Calculated properties

DLPNO-CCSD(T)/CBS//B3LYP-D4 plus ωB97M-V/SMD solvation predicts that the HF-induced splitting of the Si–N bond in a water-solvated silicon nitride cluster (SiF3-NHSiH3) (4 extra explicit H2O, [etchant] = 1 M, associative alternative to the lowest pathway found) (remark: this method missed its lab check; ωB97M-V's Si-N barriers are far below those from measured etch rates) has a ΔG‡(25 °C, largest rise from reactants or any earlier minimum) of 47.4 kJ mol⁻¹. LC-ωPBE-D3(BJ)/SMD//B3LYP-D4 predicts that Sn–N bond breaking by OH⁻(aq) in the SnF3-NHSn(OH)3 cluster model of an oxidized Sn nitride surface (extra explicit H2O: 3, etchant: 1 mol/L, reaction type: hydrolysis) (remark: this method missed its lab check; rough, as its top isn't a saddle; the metal has fewer neighbors than in many solids, so may react far more easily than its film; the metal may hold too few waters; ωB97M-V's barriers on metals are below measured ones; forms with a further bridge, which can be much lower, were left out) has a ΔG‡(25 °C, largest rise from reactants or any earlier minimum) of 96.7 kJ mol⁻¹ and a base-10 logarithm of the per-bond Eyring rate in s⁻¹ at 25 °C and an etchant concentration of 1 mol L⁻¹ of -4.2. LC-ωPBE-D3(BJ)/SMD//B3LYP-D4 predicts that the aqueous oxidation of the Si-Ge bond of Si(GeH3)2(OH)-GeH3 (a cluster model of SiGe) by H2O2 with HF (3 further explicit waters, etchant at 1 mol/L, its parts already together, multistep oxidation) (remark: this method missed its lab check; a structure keeps a stray imaginary mode; ωB97M-V's barriers for Ge and SiGe are far above those from measured etch rates) has a ΔG‡(25 °C, largest rise from reactants or any earlier minimum) of 110.5 kJ mol⁻¹ and a log10 of the Eyring rate constant per bond (s⁻¹) at 25 °C and 1 M preassociated etchant of -6.6. DLPNO-CCSD(T)/CBS//B3LYP-D4 plus ωB97M-V/SMD solvation predicts that the silicon nitride wet-etch step in which H2O cleaves the Si-N bond of the model cluster Si(NH2)3-NH2 in aqueous solution (4 additional explicit water molecules, pure water, associative pathway, not the lowest one found) (remark: this method missed its lab check; ωB97M-V's Si-N barriers are far below those from measured etch rates) has a ΔG‡(25 °C, largest rise from reactants or any earlier minimum) of 87.6 kJ mol⁻¹. PBE0-D3(BJ)/SMD//B3LYP-D4 predicts that the wet-etch step in which aqueous OH⁻ breaks the Al-N bond of the AlN cluster model AlCl2(H2O)-NH2 (extra explicit H2O: 3, etchant: 1 mol/L, reaction type: hydrolysis) (remark: this method missed its lab check; the metal has fewer neighbors than in many solids, so may react far more easily than its film; the metal may hold too few waters; ωB97M-V's barriers on metals are below measured ones) has a ΔG‡(25 °C, largest rise from reactants or any earlier minimum) of 29.5 kJ mol⁻¹ and a base-10 logarithm of the per-bond Eyring rate in s⁻¹ at 25 °C and an etchant concentration of 1 mol L⁻¹ of 7.6. r2SCAN-D4/SMD//B3LYP-D4 predicts that hydrolytic Si–N scission by the acid H3O⁺(aq) in a Si(OH)3-NHSi(NH2)3 cluster representing silicon nitride (3 extra explicit H2O, [etchant] = 1 M, associative pathway) (remark: this method missed its lab check; ωB97M-V's Si-N barriers are far below those from measured etch rates) has a ΔG‡(25 °C, largest rise from reactants or any earlier minimum) of 55.3 kJ mol⁻¹ and a base-10 logarithm of the per-bond Eyring rate in s⁻¹ at 25 °C and an etchant concentration of 1 mol L⁻¹ of 3.1. LC-ωPBE-D3(BJ)/SMD//B3LYP-D4 predicts that the OH⁻/N(CH3)4⁺ etching of the Ge-H bond of the Ge(GeH3)3-H cluster (model for Ge) in water (3 more explicit waters, c(etchant) = 1 mol/L, etchant preassembled, direct reaction with no adduct, alternative to the lowest route found) (remark: this method missed its lab check; ωB97M-V's barriers for Ge and SiGe are far above those from measured etch rates) has a ΔG‡(25 °C, largest rise from reactants or any earlier minimum) of 126.4 kJ mol⁻¹. ωB97M-V/SMD//B3LYP-D4 gives the aqueous cleavage of the Si-H bond of SiH(NH2)2-H (a cluster model of hydrogen-rich nitride or polysilazane) by OH⁻ (3 further explicit waters, etchant at 1 mol/L, an alternative to the lowest path found, associative path) (remark: this method missed its lab check) a ΔG‡(25 °C, largest rise from reactants or any earlier minimum) of 65.1 kJ mol⁻¹. DLPNO-CCSD(T)/CBS//B3LYP-D4 plus ωB97M-V/SMD solvation gives the aqueous oxidation of the Si-Ge bond of SiH2(OH)-GeH3 (a cluster model of SiGe) by ClO⁻ (3 further explicit waters, etchant at 1 mol/L, an alternative to the lowest path found, multistep oxidation) (remark: this method missed its lab check; only the oxidant's O transfer was searched, and its Cl transfer may be much faster; ωB97M-V's barriers for Ge and SiGe are far above those from measured etch rates) a ΔG‡(25 °C, largest rise from reactants or any earlier minimum) of 40.8 kJ mol⁻¹. ωB97M-V/SMD//B3LYP-D4 gives the reaction of HF with WO2(OH)–OWO2OH (model compound for WO3) that cleaves the W–O linkage in aqueous solution (1 additional explicit water molecule(s), 1 M etchant, pathway starting with coordination of the new group to the metal) (remark: this method missed its lab check; the vibrations don't confirm a saddle; the metal has fewer neighbors than in many solids, so may react far more easily than its film; the metal may hold too few waters; ωB97M-V's barriers on metals are below measured ones; forms with a further bridge, which can be much lower, were left out) a ΔG‡(25 °C, largest rise from reactants or any earlier minimum) of 50.0 kJ mol⁻¹ and a base-10 logarithm of the per-bond Eyring rate in s⁻¹ at 25 °C and an etchant concentration of 1 mol L⁻¹ of 4.0. ωB97M-V/SMD//B3LYP-D4 gives the aqueous cleavage of the Si-N bond of Si(NH2)2(OH)-NH2 (a cluster model of silicon nitride) by the HO2⁻ anion with its O-O bond intact (3 extra explicit H2O, [etchant] = 1 M, associative pathway) (remark: this method missed its lab check; ωB97M-V's Si-N barriers are far below those from measured etch rates) a ΔG‡(25 °C, largest rise from reactants or any earlier minimum) of 38.2 kJ mol⁻¹, a base-10 logarithm of the per-bond Eyring rate in s⁻¹ at 25 °C and an etchant concentration of 1 mol L⁻¹ of 6.1 and a log10 of the bimolecular Eyring rate constant per bond (L mol⁻¹ s⁻¹, 25 °C, dilute limit) of 6.1. ωB97M-V/SMD//B3LYP-D4 predicts that the aqueous cleavage of the Hf-N bond of Hf(NH2)3-NHHf(NH2)3 (a cluster model of a nitrogen-rich nitride of Hf) by OH⁻ (extra explicit H2O: 3, etchant: 1 mol/L, reaction type: hydrolysis) (remark: this method missed its lab check; the metal has fewer neighbors than in many solids, so may react far more easily than its film; the metal may hold too few waters; ωB97M-V's barriers on metals are below measured ones; forms with a further bridge, which can be much lower, were left out) has a ΔG‡(25 °C, largest rise from reactants or any earlier minimum) of 59.6 kJ mol⁻¹ and a base-10 logarithm of the per-bond Eyring rate in s⁻¹ at 25 °C and an etchant concentration of 1 mol L⁻¹ of 2.4. ωB97M-V/SMD//B3LYP-D4 gives the aqueous oxidation of the Si-Si bond of SiF-Si at a corner of a ten-atom cage cut from silicon and capped with H, as on a (111) face (a cluster model of silicon) by H2O2 with F⁻ (3 additional explicit water molecules, 1 M preassociated etchant, stepwise oxidation) (remark: this method missed its lab check) a ΔG‡(25 °C, largest rise from reactants or any earlier minimum) of 72.3 kJ mol⁻¹ and a log10 of the Eyring rate constant per bond (s⁻¹) at 25 °C and 1 M preassociated etchant of 0.1. PBE0-D3(BJ)/SMD//B3LYP-D4 predicts that the SiH(SiH3)F-SiH3 + HO2⁻ reaction in water (Si–Si bond oxidation, silicon cluster model) (3 additional explicit water molecules, 1 M etchant, stepwise oxidation) (remark: this method missed its lab check; another of the molecules may react from a side branch more easily) has a ΔG‡(25 °C, largest rise from reactants or any earlier minimum) of 25.1 kJ mol⁻¹ and a base-10 logarithm of the per-bond Eyring rate in s⁻¹ at 25 °C and an etchant concentration of 1 mol L⁻¹ of 8.4. ωB97M-V/SMD//B3LYP-D4 predicts that the Si-O bond-breaking step in wet etching of low-k SiCOH (modeled by the Si(CH3)(OH)2-OSi(OH)3 cluster) by aqueous H2F3⁻ (3 extra explicit H2O, [etchant] = 1 M, associative pathway) (remark: this method missed its lab check) has a ΔG‡(25 °C, largest rise from reactants or any earlier minimum) of 61.4 kJ mol⁻¹, a base-10 logarithm of the per-bond Eyring rate in s⁻¹ at 25 °C and an etchant concentration of 1 mol L⁻¹ of 2.0 and a log10 of the bimolecular Eyring rate constant per bond (L mol⁻¹ s⁻¹, 25 °C, dilute limit) of 2.1. r2SCAN-D4/SMD//B3LYP-D4 predicts that H2O2-mediated oxidation of the SiGe model compound Ge(SiH3)2F–H at the Ge–H bond in water (1 M etchant plus 3 more explicit water molecules, one-step oxidation channel, not the lowest channel identified) (remark: this method missed its lab check; ωB97M-V's barriers for Ge and SiGe are far above those from measured etch rates) has a ΔG‡(25 °C, largest rise from reactants or any earlier minimum) of 107.7 kJ mol⁻¹. LC-ωPBE-D3(BJ)/SMD//B3LYP-D4 gives the oxidation of the Si–Ge bond in SiGe (modeled by the cluster SiH3-GeH3) by H2O2 combined with HF in aqueous solution (3 additional explicit water molecules, 1 M preassociated etchant, stepwise oxidation) (remark: this method missed its lab check; ωB97M-V's barriers for Ge and SiGe are far above those from measured etch rates) a ΔG‡(25 °C, largest rise from reactants or any earlier minimum) of 147.6 kJ mol⁻¹ and a log10 of the Eyring rate constant per bond (s⁻¹) at 25 °C and 1 M preassociated etchant of -13.1. ωB97M-V/SMD//B3LYP-D4 predicts that the reaction of HF with Si(OH)2F–OSi(OH)3 (model compound for SiO2) that cleaves the Si–O linkage in aqueous solution (4 extra explicit H2O, [etchant] = 1 M, associative alternative to the lowest pathway found) (remark: this method missed its lab check) has a ΔG‡(25 °C, largest rise from reactants or any earlier minimum) of 40.2 kJ mol⁻¹. r2SCAN-D4/SMD//B3LYP-D4 gives the aqueous oxidation of the Ge-Ge bond of Ge(GeH3)(SiH3)(OH)-GeH3 (a cluster model of SiGe) by H2O2 (3 further explicit waters, etchant at 1 mol/L, one-step oxidation) (remark: this method missed its lab check; another saddle is lower in this method; a lower path may exist; ωB97M-V's barriers for Ge and SiGe are far above those from measured etch rates) a ΔG‡(25 °C, largest rise from reactants or any earlier minimum) of 108.9 kJ mol⁻¹ and a base-10 logarithm of the per-bond Eyring rate in s⁻¹ at 25 °C and an etchant concentration of 1 mol L⁻¹ of -6.3. LC-ωPBE-D3(BJ)/SMD//B3LYP-D4 gives aqueous Si-Cl bond breaking on post-halogen-etch Si (Si(SiH3)3-Cl cluster) with HF as the attacking species (3 extra explicit H2O, [etchant] = 1 M, associative pathway) (remark: this method missed its lab check; a lower path may exist) a ΔG‡(25 °C, largest rise from reactants or any earlier minimum) of 28.1 kJ mol⁻¹ and a base-10 logarithm of the per-bond Eyring rate in s⁻¹ at 25 °C and an etchant concentration of 1 mol L⁻¹ of 7.9. ωB97M-V/C-PCM//B3LYP-D4 predicts that Si–O bond cleavage in Si(OH)3-OH via acid hydrolysis with H3O⁺ in water (6 extra explicit H2O, [etchant] = 1 M, associative pathway) (remark: this method missed its lab check; probably too high, as the hydronium must stay beside the bond) has a ΔG‡(25 °C, largest rise from reactants or any earlier minimum) of 62.9 kJ mol⁻¹ and a base-10 logarithm of the per-bond Eyring rate in s⁻¹ at 25 °C and an etchant concentration of 1 mol L⁻¹ of 1.8. r2SCAN-D4/SMD//B3LYP-D4 predicts that the aqueous cleavage of the Si-O bond of Si(OSiH3)(OH)2-OSiH3 (a cluster model of SiO2) by H3PO4 (no further explicit waters, etchant at 1 mol/L, associative path) (remark: this method missed its lab check) has a ΔG‡(25 °C, largest rise from reactants or any earlier minimum) of 72.6 kJ mol⁻¹ and a base-10 logarithm of the per-bond Eyring rate in s⁻¹ at 25 °C and an etchant concentration of 1 mol L⁻¹ of 0.1. ωB97M-V/SMD//B3LYP-D4 predicts that the aqueous-phase reaction of two molecules of HF with the low-k SiCOH model cluster Si(CH3)2(OH)–OSiH3 that breaks the Si–O bond (extra explicit H2O: 3, etchant: 1 mol/L, preassociated, mechanism: associative) (remark: this method missed its lab check) has a ΔG‡(25 °C, largest rise from reactants or any earlier minimum) of 73.6 kJ mol⁻¹ and a log10 of the Eyring rate constant per bond (s⁻¹) at 25 °C and 1 M preassociated etchant of -0.1. r2SCAN-D4/SMD//B3LYP-D4 gives the oxidation of Si(OH)2F-CH3 (a cluster model of low-k organosilicate glass, OSG) at the Si-C bond by H2O2 in the presence of F⁻ in water (3 additional explicit water molecules, 1 M preassociated etchant, stepwise oxidation) (remark: this method missed its lab check) a ΔG‡(25 °C, largest rise from reactants or any earlier minimum) of 92.8 kJ mol⁻¹ and a log10 of the Eyring rate constant per bond (s⁻¹) at 25 °C and 1 M preassociated etchant of -3.5.